Calculated properties

When NbCd3 (Pm-3m, No. 221) is calculated with MACE-MPA-0 (machine-learned potential), the K_0 is 103 GPa.